Computed values

ZnSe (F-43m) with N on 1.56% of the Se sites (3.4×10²⁰ cm⁻³), periodic array of neutral dopants, at the undoped r2SCAN lattice, site symmetry -43m / r2SCAN (remark: not checked against measurements) / mean nearest-neighbor distance of N 1.969 Å / displacement of N from the lattice site 0.00 Å / mean nearest-neighbor distance of the replaced atom in the undoped host 2.454 Å